Calculated properties

With TASK, we obtain for Zn substituting for Hf near the a-HfO₂/a-InGa₃Zn₂O₈ interface (2.5 Å into the amorphous HfO2 from interface 2, at a site bonded to 6 O) (remark: one site in one model; one charge is only metastable; the glass itself may hold the carrier; includes a wider rearrangement of the stack; involves a charge at which the stack's own anions bond to each other; not converged with the cell's size; the same calculation in HSE06 missed its lab check) a thermodynamic transition level ε(+1/0) relative to the valence band maximum of amorphous InGa₃Zn₂O₈ of -0.22 eV.
With TASK, we obtain for interstitial In near the interface of amorphous Al2O3 on amorphous InGa3Zn2O8 (2.8 Å into the amorphous InGa3Zn2O8 from interface 1, bonded to 6 O at charge +3, bonded to 1 Ga + 3 O at charge +1) (remark: one site in one model; a metastable level in HSE06; the glass itself may hold the carrier; the same calculation in HSE06 missed its lab check) a thermodynamic transition level ε(+2/+1) relative to the valence band maximum of amorphous InGa₃Zn₂O₈ of 1.77 eV.